{"formula": "SiCl3F adspecies on the Si termination of tetragonal MoSi2(112)", "xc": "detailed balance with unit sticking on rev-vdW-DF2", "remark": "this method missed its lab check on binding energies", "desorption rate constant at 200 °C, log10(k/s⁻¹)": 12.6, "desorption rate constant at 300 °C, log10(k/s⁻¹)": 13.1, "desorption rate constant at 400 °C, log10(k/s⁻¹)": 13.4}
{"formula": "CH3NCCH2 adsorbed on the Ru(10-11) surface", "xc": "detailed balance with unit sticking on RPBE//rev-vdW-DF2", "remark": "the same calculation in rev-vdW-DF2 missed its lab check on binding energies", "desorption rate constant at 200 °C, log10(k/s⁻¹)": -3.1, "desorption rate constant at 300 °C, log10(k/s⁻¹)": 0.7, "desorption rate constant at 400 °C, log10(k/s⁻¹)": 3.4}
{"formula": "Si2H6 adsorbed on the Mo(111) surface", "xc": "detailed balance with unit sticking on RPBE//rev-vdW-DF2", "remark": "the same calculation in rev-vdW-DF2 missed its lab check on binding energies; some starts fell apart, so it may be short-lived", "desorption rate constant at 200 °C, log10(k/s⁻¹)": 5.6, "desorption rate constant at 300 °C, log10(k/s⁻¹)": 7.6, "desorption rate constant at 400 °C, log10(k/s⁻¹)": 8.9}
{"formula": "Al(hfac)(CH3)2 adsorbed on Rh(211)", "case": "hfac: hexafluoroacetylacetonate", "xc": "detailed balance with unit sticking on rev-vdW-DF2", "remark": "this method missed its lab check on binding energies; some starts fell apart, so it may be short-lived", "desorption rate constant at 200 °C, log10(k/s⁻¹)": -9.1, "desorption rate constant at 300 °C, log10(k/s⁻¹)": -4.1, "desorption rate constant at 400 °C, log10(k/s⁻¹)": -0.6}